Task: estimate the transition-state theory on r2SCAN+rVV10 result for the reaction O-H* + AlMe3 → O-AlMe2* + CH4 (AlMe3 = trimethylaluminium) at a full inhibitor layer of (dimethylamino)trimethylsilane (bound by SiMe3(NMe2) + H* → SiC3H9* + C2H7N; 2.8 per nm²), less one molecule per cell, on amorphous SiO2 with 4.1 OH per nm² (1.45 nm² cell, gas at 10 Pa) (remark: not checked against measurements; one patch of a glass that a learned potential made; the slab has a lower form; with estimated vibrations).
Answer: log10 of the rate constant of desorption of the gaseous product in s⁻¹ (250 °C) 12.1 and log10 of the reaction probability per collision (250 °C) -3.3

Q: What does transition-state theory on optB88-vdW//r2SCAN+rVV10 give for the reaction [C6H5S]* + MoCl5 → Cl* + [C6H5S]MoCl4 at a full inhibitor layer of benzenethiol (bound by PhSH + NH2* → C6H5S* + NH3; 3.4 per nm²) on amorphous Si3N4 with 4.3 NH2 and 4.3 NH per nm² (1.16 nm² cell, gas at 10 Pa) (remark: not checked against measurements; its edge-sharing tetrahedra may be unusually reactive; one patch of a glass that a learned potential made; the slab has a lower form; with estimated vibrations)?
A: The log10 of the rate constant of desorption of the gaseous product in s⁻¹ (400 °C) is 11.7.

Q: What does transition-state theory on optB88-vdW//r2SCAN+rVV10 give for the reaction O-H* + Ru(EtCp)2 → O-Ru(EtCp)* + EtCpH (Ru(EtCp)2 = bis(ethylcyclopentadienyl)ruthenium) at a full inhibitor layer of butanethiol (bound by BuSH + OH* → C4H9S* + H2O; 3.3 per nm²) on a-HfO<sub>2</sub> slab with 6.7 surface OH per nm² (1.19 nm² cell, gas at 10 Pa) (remark: not checked against measurements; one patch of a glass that a learned potential made; the separated products may be too high; with estimated vibrations)?
A: The log10 of the rate constant of desorption of the gaseous product in s⁻¹ (250 °C) is 12.9.

Q: What does transition-state theory on HSE06-D3(BJ)//r2SCAN+rVV10 give for the reaction Si-H* + MoCl5 → Si-MoCl4* + HCl on silicon (100) surface, 2×1 dimer reconstruction, with one hydrogen atom on each dimer atom (1.18 nm² cell, gas at 10 Pa) (remark: not checked against measurements; with estimated vibrations)?
A: The log10 of the rate constant of desorption of the gaseous product in s⁻¹ (250 °C) is 13.0.

Q: What does transition-state theory on r2SCAN+rVV10 give for the reaction O-H* + MoOCl4 → O-MoOCl3* + HCl at a full inhibitor layer of acetic acid (bound by AcOH + OH* → C2H3O2* + H2O; 5.4 per nm²) on a-Al<sub>2</sub>O<sub>3</sub> slab with 7.2 surface OH per nm² (1.11 nm² cell, gas at 10 Pa) (remark: not checked against measurements; one patch of a glass that a learned potential made; the reference layer relaxed to a lower form; the slab has a lower form; with estimated vibrations)?
A: The log10 of the rate constant of desorption of the gaseous product in s⁻¹ (400 °C) is 12.5 and the log10 of the reaction probability per collision (400 °C) is -19.7.

Q: What does transition-state theory on r2SCAN+rVV10 give for the reaction MoO2Cl* + H2 → MoHO2* + HCl on amorphous TiO<sub>2</sub> with 4.1 OH/nm², functionalized by O-H* + MoO<sub>2</sub>Cl<sub>2</sub> → O-MoO<sub>2</sub>Cl* + HCl (1.46 nm² cell, gas at 10 Pa) (remark: not checked against measurements; one patch of a glass that a learned potential made; the precursor's own reaction is doubtful)?
A: The log10 of the rate constant of desorption of the gaseous product in s⁻¹ (250 °C) is 11.5 and the log10 of the reaction probability per collision (250 °C) is -15.0.